Simulation summary

MACE-MPA-0 (machine-learned potential) predicts that Nb₂ZrHf₃N₆ [P6̄m2] has a shear modulus (VRH average) of 160.5 GPa, a Young's modulus E in the Hill approximation of 408.2 GPa, an elastic tensor component C11 of 521.0 GPa, an elastic tensor component C12 of 175.5 GPa, an elastic tensor component C13 of 187.6 GPa and an elastic tensor component C33 of 536.5 GPa.
HSE06 gives TiVSiC₃ [P3m1] (P = 3 GPa) a volume per atom of 11.3 Å3/atom.
SOGGA11 gives Ti₄MgCaO₈ [Amm2] a density of states within about 0.4 eV of the Fermi energy of 0.459 states/eV per atom and an alloy formation enthalpy from the Cmcm parent compounds CaTi₂O₄ and MgTi₂O₄ of 12.04 meV per atom.
PBEsol gives Ta2CoAl3 [R-3m] (at 5 GPa) a resistivity ρ at 300 K of 33.2 μΩ cm.
LDA gives AlSc₂F₉ [P3̄m1] a volume per atom of 14.1 Å3/atom.
PET-OMAD-S (machine-learned potential) gives Sc₄Sb₃Se [Pm3̄m] a shear modulus (VRH average) of 42.02 GPa, a Young's modulus E in the Hill approximation of 105.7 GPa, an elastic tensor component C11 of 181.0 GPa, an elastic tensor component C12 of 18.72 GPa, an elastic tensor component C44 of 26.16 GPa and a Poisson's ratio (Voigt–Reuss–Hill average) of 0.258.
HSE06 gives Au₂YGe₂ [I4/mmm] a volume per atom of 19.7 Å3/atom.
PET-OMAD-S (machine-learned potential) predicts that δ′-NbN [P6₃/mmc] (remark: without LO-TO splitting) has a highest optical phonon frequency at Γ of 658 1/cm.
PBEsol gives FePTe [P2₁/c] a volume per atom of 16.1 Å3/atom.
vdW-DF3-opt1 gives Al₃In₃P₅As [Cm] (fixed In₃Al₃P₅Sb cell) a calculated lowest direct bandgap of 1.196 eV.
r2SCAN+D3(BJ) gives AsSe2 [P21] a Se-site bond distance averaged over the first neighbor shell of 2.397 Å.
vdW-DF-C09 gives TlMoOCl₄ [C2] (-1.5% (100) biaxial strain) a largest on-site spin moment of 0.744 μ_B, a strain energy per atom of 1.854 meV per atom and a half-trace of the in-plane stress tensor (compression negative) of -0.766 GPa.
optB88-vdW gives In₂Ni₃Se₂ shandite (-2.25% (112̄0) biaxial strain) a density of states within about 0.2 eV of the Fermi energy of 0.524 states/eV per atom.
HSE06 gives CrCuO₂ [Cmcm] (-1.5% uniaxial strain parallel to [100]) a total magnetic moment per atom of 0.00 Bohr magnetons per atom.
HISS+SOC gives Bi₄Ga₄CdTe [R3m] ((112̄0) in-plane biaxial strain of +3%, no out-of-plane cell relaxation) a calculated bandgap of 0.00 eV.
r²SCAN predicts that RuFrCl₂F₄ [P1̄] (remark: not the ground state) has a total magnetic moment per atom of 0.38 Bohr magnetons per atom.